Calculated properties

MACE-MPA-0 (machine-learned potential) run on CoCu (space group P63/mmc), under uniaxial strain of +1.6% in the [1-100] direction, other dimensions fixed finished: energy relative to the unstrained cell = 2.583 meV/atom, uniaxial stress, positive in tension = 4.445 GPa
MACE-MPA-0+D3(BJ) (machine-learned potential) run on PtS4Zr (space group P2/m), under uniaxial strain of +2.4% in the [010] direction, other dimensions fixed finished: energy relative to the unstrained cell = 5.636 meV/atom, uniaxial stress, positive in tension = 3.674 GPa
GFN1-xTB (tight binding) run on ordered In0.5Ga0.25Al0.25N (space group Pm), +3% (010) biaxial strain finished: energy relative to the unstrained cell = 12.46 meV/atom, mean in-plane stress, positive in tension = 4.412 GPa
MACE-MPA-0 (machine-learned potential) run on CdZnSnO4 (space group Imma), -1.5% uniaxial strain along [100] finished: energy relative to the unstrained cell = 0.995 meV/atom, uniaxial stress, positive in tension = -1.596 GPa
PET-OMAD-S (machine-learned potential) run on CuLaO4Sr (space group Cmmm), -0.8% (001) biaxial strain finished: energy relative to the unstrained cell = 1.085 meV/atom, mean in-plane stress, positive in tension = -1.650 GPa
PET-OMAD-S (machine-learned potential) run on rutile GeO2 (space group P42/mnm), -4.5% uniaxial strain along [001], other dimensions held finished: energy relative to the unstrained cell = 34.64 meV/atom, uniaxial stress, positive in tension = -27.33 GPa
DFT-PBEsol run on ordered In0.5Ga0.25Al0.25P (space group Cm), -2% (001) biaxial strain finished: energy relative to the unstrained cell = 7.515 meV/atom, mean in-plane stress, positive in tension = -2.694 GPa
PET-OMat-S (machine-learned potential) run on ordered Ta0.5Nb0.5SSe, ultrathin sheet, +2% uniaxial strain along the shortest lattice vector finished: energy relative to the unstrained cell = 3.413 meV/atom, uniaxial stress, positive in tension = 1.542 N/m
MACE-MPA-0 (machine-learned potential) run on CaF2-type NiSi2, +1% (110) biaxial strain finished: energy relative to the unstrained cell = 1.780 meV/atom, mean in-plane stress, positive in tension = 2.071 GPa
PET-OMat-S (machine-learned potential) run on CrGe2MoTe6, ultrathin sheet, +1% in-plane uniaxial strain perpendicular to the shortest lattice vector finished: energy relative to the unstrained cell = 0.580 meV/atom, uniaxial stress, positive in tension = 0.450 N/m
PET-OMAD-S (machine-learned potential) run on Ag3Pt (space group Pm-3m), +0.75% (001) biaxial strain finished: energy relative to the unstrained cell = 0.570 meV/atom, mean in-plane stress, positive in tension = 0.760 GPa
optB86b-vdW run on ordered SnS0.5Se1.5 (space group Pm), uniaxial strain ε = +2.4% along [001] finished: energy relative to the unstrained cell = 3.982 meV/atom, uniaxial stress, positive in tension = 2.094 GPa
DFT (LDA) run on ordered In0.5Ga0.5S0.25Se0.75 (space group P3m1), biaxially strained by -1.5% in the (0001) plane, cell otherwise fixed finished: energy relative to the unstrained cell = 4.071 meV/atom, mean in-plane stress, positive in tension = -1.790 GPa
DFT-PBE run on N8Si5Zr (space group Pm), biaxially strained by +3% in the (010) plane, cell otherwise fixed finished: energy relative to the unstrained cell = 30.45 meV/atom, mean in-plane stress, positive in tension = 13.34 GPa
SevenNet-l3i5 (machine-learned potential) run on CoCuNi (space group Imm2), sheared by +1.2% between the [010] and [100] axes finished: energy relative to the unstrained cell = 0.675 meV/atom, shear stress = 1.653 GPa
MACE-MPA-0 (machine-learned potential) run on CdO3Sn (space group R32), +2% (11-20) biaxial strain finished: energy relative to the unstrained cell = 5.958 meV/atom, mean in-plane stress, positive in tension = 3.500 GPa